Calculated properties

[harmonic transition-state theory on optB88-vdW//rev-vdW-DF2] elementary step CH3CH(CH3)CH3* + * → CH3C(CH3)CH3* + H* on Ru(10-15) (remark: the same calculation in rev-vdW-DF2 missed its lab check on barriers): log10 of the forward rate constant in s⁻¹ (200 °C) = 8.7, log10 of the forward rate constant in s⁻¹ (300 °C) = 9.4, log10 of the forward rate constant in s⁻¹ (400 °C) = 9.9, log10 of the backward rate constant in s⁻¹ (300 °C, per site at unit coverages) = 6.9, log10 of the reaction probability per collision from the gas (300 °C) = -0.4
[harmonic transition-state theory on rev-vdW-DF2] the reaction MoH2Cp2* → MoH2(cyclo[CCHCHCHCH])(Cp)* + H* on Mo(110) precovered with 1.7 (Cp) per nm², 1.75 nm² cell (remark: this method missed its lab check on clean surfaces' barriers; may be too fast, as any rise to the separated fragments isn't counted): log10 of the forward rate constant in s⁻¹ (200 °C) = 4.2, log10 of the forward rate constant in s⁻¹ (300 °C) = 5.8, log10 of the forward rate constant in s⁻¹ (400 °C) = 6.9, log10 of the reaction probability per collision from the gas (300 °C, if the layer doesn't block it) = 0.0
[harmonic transition-state theory on r²SCAN+rVV10//rev-vdW-DF2] decomposition of an adsorbed EtCp ligand to adsorbed cyclo[C(CHCH3)CHCHCHCH] and adsorbed H on Rh(211) (remark: the same calculation in rev-vdW-DF2 missed its lab check on barriers; the slab's lower magnetic state isn't used): log10 of the forward rate constant in s⁻¹ (200 °C) = 10.5, log10 of the forward rate constant in s⁻¹ (300 °C) = 10.9, log10 of the forward rate constant in s⁻¹ (400 °C) = 11.2, log10 of the backward rate constant in s⁻¹ (300 °C, per site at unit coverages) = 5.7
[harmonic transition-state theory on rev-vdW-DF2] the reaction CCHCH2CHCCH2CH2CHO* + O* → CCHCH2CHCCH2CH2CO* + OH* on Ir(111) (remark: this method missed its lab check on barriers): log10 of the forward rate constant in s⁻¹ (200 °C, per site at unit coverages) = 7.4, log10 of the forward rate constant in s⁻¹ (300 °C, per site at unit coverages) = 8.4, log10 of the forward rate constant in s⁻¹ (400 °C, per site at unit coverages) = 9.2, log10 of the backward rate constant in s⁻¹ (300 °C, per site at unit coverages) = 3.0